Calculated properties

- TaNbP2 in Imm2: PET-OMat-S+D3(BJ) (machine-learned potential) volume 16 Å³/atom